DFT results

compound  case  method  mean density of states in a window of roughly ±0.4 eV centred on EF [states/eV per atom]  spin polarisation of the electronic states near the Fermi level [%]  total magnetization of the cell [μ_B]  largest single-site spin moment (m_max) [μ_B]
Heusler Ni2MnSn  substitutional indium on the tin site (InSn), 25% In  WC  0.663  -29.36  16.02  3.446